We ran HSE on HfTaNiSi₃ [Amm2, #38] and found that its elastic-constant Debye temperature T_D is 386.4 K.

We ran r²SCAN on RaAg₂Cl₆ [Immm, #71] and found that its elastic-constant Debye temperature T_D is 164.0 K.

When Lu4PAsBi2 [P2/m] is calculated with GGA-PBEsol, the elastic-constant Debye temperature T_D is 234.4 K.

When KIn₂TaSe₄ [I-42m, #121] is calculated with N12, the elastic-constant Debye temperature T_D is 132.5 K.